Calculated properties

- AuZn2 [I4/mmm], +1.5% uniaxial strain along [110]: PBEsol lattice constant a 3.319 Å, lattice constant c 8.206 Å, density 12.04 g/cm³, mean distance to the nearest neighbour 2.689 Å, shortest distance from Au to its first shell of neighbours 2.705 Å, longest distance from Au to its first shell of neighbours 2.744 Å
- Au3AgCuIn [P-6m2], at 2.5 GPa: PBEsol lattice constant a 4.548 Å, lattice constant c 5.557 Å, density 14.63 g/cm³, mean distance to the nearest neighbour 2.648 Å, mean distance from the Au site to its first shell of neighbours 2.918 Å
- Nb4CN3 [Cmmm], +1.5% shear strain between [001] and [100]: PBEsol computed band gap 0.00 eV
- HfTiSi2 [P21/m], -1.6% uniaxial strain along [001]: PBEsol longest distance from Ti to its first shell of neighbours 2.808 Å, mean transverse strain 0.464 %